First-principles data

When a substitutional europium impurity at the calcium site in rock-salt CaSe is calculated with r²SCAN+rVV10 with HSE06 band edges, the unpaired electron count at charge +1 is 6 and the unpaired electron count at charge 0 is 7.
When the Sr3MoO6(001) surface [P2_1/c, monoclinic] (O termination above O and SrMo, from the bulk band edges) is calculated with HSE, the electron affinity is 2.56 eV.
When the PtSnS(120) surface [Pca2_1, orthorhombic] (Pt termination above Sn2S2) is calculated with r²SCAN, the theoretical Eg(surface) is 0.33 eV.
When the NaBa2OsO6(110) surface [Fm-3m, cubic] (2 O termination above NaBa2OsO2) is calculated with r²SCAN, the half the trace of the surface stress tensor (tensile positive) is 0.0 N/m.
We ran r²SCAN with HSE06 band edges on Mg on Na's site in K4Na2Si6O15 [C2/c] (remark: further charges may be stable) and found that its donor level (1+/0) above Ev is 5.78 eV and its donor level (1+/0) below Ec is 0.21 eV.
When Sn vacancy in spinel Sn3N4 [Fd-3m] (site 16d at 0.5 0.5 0.5) is calculated with r²SCAN with HSE06 band edges (remark: further charges may be stable), the unpaired electron count at charge +4 is 0.00, the unpaired electron count at charge +3 is 1, the unpaired electron count at charge +2 is 0.00 and the unpaired electron count at charge 0 is 0.00.
When a random solid solution of Zn0.625Mg0.375GeAs2 [I-42d, tetragonal] is calculated with HSE, the theoretical energy gap is 1.16 eV.
When a (010)-oriented surface of iridarsenite (IrAs2) (As termination above Ir, from the bulk band edges) is calculated with HSE, the valence band maximum below the vacuum level is 5.79 eV.
When K3Al2As3 [P21/m] is calculated with r²SCAN+rVV10 with HSE06 band edges, the p-type Fermi-level pinning energy relative to the valence band maximum is -0.50 eV and the n-type doping limit below the CBM is 0.24 eV.
When the Ca3BN3(210) surface [P4/mmm, tetragonal] (half a layer of Ca2N termination above CaBN2, from the bulk band edges) is calculated with r²SCAN, the valence band maximum below the vacuum level is 2.22 eV.
When the Ba4In2Te2S5(101) surface [P4/mbm, tetragonal] (Ba termination above Te, from the bulk band edges) is calculated with HSE, the valence band maximum below the vacuum level is 4.52 eV.
We ran r²SCAN on the complex formed by a substitutional silicon impurity at the yttrium site and an yttrium monovacancy in cubic Y2O3 (remark: the host may rearrange around Si_Y–v_Y(-4); Si_Y–v_Y(-4) may not be converged) and found that its transition level (2-/4-) above Ev is 4.55 eV.